First-principles data

When CuPt-ordered InGaSb2 in R3m (-2.4% uniaxial strain along [0001]) is calculated with SevenNet-0 (machine-learned potential), the cell volume per atom is 33 Å³/atom.
We ran DFT-PBEsol on NNbTa in P4/nmm, #129 ((110) in-plane biaxial strain of -2%) and found that its cell volume per atom is 13 Å³/atom.
When ordered CsCaCl1.5Br1.5 in Pmm2, #25 is calculated with DFT-r2SCAN, the cell volume per atom is 34 Å³/atom.
We ran DFT-PBE on AlAs3In2 in I-4m2, #119 and found that its cell volume per atom is 27 Å³/atom.